Q: What does r²SCAN give for Cs₄AsP₅ in #8 (remark: doubtful: the cell and its end members may not have kept one structure)?
A: The alloy formation enthalpy from the Fmmm parent compounds Cs₂As₃ and Cs₂P₃ is 10.07 meV per atom.